Simulation summary

Q: What does DFT (PBE) give for As5Ga3In2 [R3m] (-2% (0001) biaxial strain)?
A: The ε_⊥ (normal to the (0001) plane) is 0.999 %.

Task: estimate the DFT (PBEsol) result for monoclinic NiO4W ([001] axis strained uniaxially by -2.4%) (remark: doubtful).
Answer: direction-averaged hole mass m_h (harmonic mean) 1.010 m0